We ran DFT (r2SCAN) on Ga₁₆Co₃Y₄ (P4/mmm) and found that its atomic volume is 17.1 Å3/atom.

When C₁₅H₁₅BrO₃ (P2₁) is calculated with r2SCAN+rVV10, the atomic volume is 9.5 Å3/atom.

When AlAgBa (P2₁/c) is calculated with DFT (r2SCAN), the atomic volume is 29.2 Å3/atom.

We ran r2SCAN+rVV10 on EuFr₂Cl₄ (I4/mmm) and found that its atomic volume is 38.7 Å3/atom.

When Fe₄La₂Sb₅ (Cm) is calculated with DFT (r2SCAN), the atomic volume is 23.3 Å3/atom.

We ran DFT (r2SCAN) on InPdMgSc (F4̄3m) and found that its atomic volume is 18.5 Å3/atom.

We ran r2SCAN+U on TiCr₂La₂RaO₉ (Cmmm) and found that its atomic volume is 12.2 Å3/atom.

When Al₂AgTa (P4/mmm) is calculated with DFT (r2SCAN), the atomic volume is 16.1 Å3/atom.